DFT results

[HSE06] SrPbS2 [R-3m]: computed bandgap energy = 2.5 eV
[DD-r2SCANH with spin-orbit coupling] YGeSbO6 [P312]: computed bandgap energy = 7.0 eV
[HSE06] KCrThS4 [I4mm]: computed bandgap energy = 1.6 eV
[r2SCAN] Sc2TcRh [Fm-3m]: computed bandgap energy = 0.0 eV
[HSE06] CaMn2P2 [P-3m1]: computed bandgap energy = 0.8 eV
[HSE06] Li2TiTe3 [C2/m]: computed bandgap energy = 0.6 eV
[HSE06] CdCN2 (cadmium cyanamide) [R3m]: computed bandgap energy = 2.9 eV
[PBEsol] NiAs-type rhodium monotelluride: computed bandgap energy = 0.0 eV
[HSE06] Bi2Si2O7 [C2/m]: computed bandgap energy = 3.5 eV
[HSE06] InSnSe [R-3m]: computed bandgap energy = 0.0 eV
[HSE06] SrSnN2 [R-3m]: computed bandgap energy = 2.3 eV
[r2SCAN+rVV10] MgAl2Te4 [I-4]: computed bandgap energy = 2.6 eV
[HSE06] AlZrF7 [Cmme]: computed bandgap energy = 7.8 eV
[DD-r2SCANH with spin-orbit coupling] SrZn(SCN)4 [C2]: computed bandgap energy = 6.1 eV
[HSE06] Na4CaSb2 [R-3m]: computed bandgap energy = 1.4 eV
[HSE06] Cu3TaTe3Se [R3m]: computed bandgap energy = 1.8 eV
[r2SCAN+rVV10] PdHg2 [P4/mmm]: computed bandgap energy = 0.0 eV
[HSE06] NaLi2Cu3Te3 [Imm2]: computed bandgap energy = 1.8 eV
[r2SCAN] Ba2NiZrO6 [Fm-3m]: computed bandgap energy = 0.8 eV
[r2SCAN+rVV10] LiSr2GeN2 [P2_1/m]: computed bandgap energy = 0.0 eV
[HSE06] MoO2Cl2 (molybdenum dioxydichloride) [Cmc2_1]: computed bandgap energy = 3.4 eV
[HSE06] YTeBr [P2_1/m]: computed bandgap energy = 2.2 eV
[r2SCAN] Ba2HoSbO6 [Fm-3m] (remark: 4f levels left out): computed bandgap energy = 4.6 eV
[r2SCAN] Ra2BaI3F3 [Pmmn]: computed bandgap energy = 4.7 eV